compound; space group; theory; shortfall of the RPA's cohesive energy [eV per atom]
AsS2; P21; derived from diffusion Monte Carlo on cohesion (with LDA's fixed nodes) and from the RPA on formation and cohesion (on r²SCAN's orbitals); 0.06
beryllium selenate; I-4; derived from diffusion Monte Carlo on cohesion (with LDA's fixed nodes) and from the RPA on formation and cohesion (on r²SCAN's orbitals); 0.24
cristobalite-type BAsO4; I-4; derived from diffusion Monte Carlo on cohesion (with LDA's fixed nodes) and from the RPA on formation and cohesion (on r²SCAN's orbitals); 0.33
SiAs4Te7; P-3m1; derived from diffusion Monte Carlo on cohesion (with LDA's fixed nodes) and from the RPA on formation and cohesion (on r²SCAN's orbitals); 0.19
rhombohedral aluminum carbide; R-3m; derived from diffusion Monte Carlo on cohesion (with LDA's fixed nodes) and from the RPA on formation and cohesion (on r²SCAN's orbitals); 0.33
AlSi5B23; P1; derived from diffusion Monte Carlo on cohesion (with LDA's fixed nodes) and from the RPA on formation and cohesion (on r²SCAN's orbitals); 0.37
As2Te2Se; R-3m; derived from diffusion Monte Carlo on cohesion (with LDA's fixed nodes) and from the RPA on formation and cohesion (on r²SCAN's orbitals); 0.07
B3N3I2; Cm; derived from diffusion Monte Carlo on cohesion (with LDA's fixed nodes) and from the RPA on formation and cohesion (on r²SCAN's orbitals); 0.29
calcium ferrite-type magnesium aluminate; -; derived from diffusion Monte Carlo on cohesion (with LDA's fixed nodes) and from the RPA on formation and cohesion (on r²SCAN's orbitals); 0.22
Be4Al4C5; P-3m1; derived from diffusion Monte Carlo on cohesion (with LDA's fixed nodes) and from the RPA on formation and cohesion (on r²SCAN's orbitals); 0.27
calcium telluride; P63/mmc; derived from diffusion Monte Carlo on cohesion (with LDA's fixed nodes) and from the RPA on formation and cohesion (on r²SCAN's orbitals); 0.34
AlSbO4; P-421m; derived from diffusion Monte Carlo on cohesion (with LDA's fixed nodes) and from the RPA on formation and cohesion (on r²SCAN's orbitals); 0.35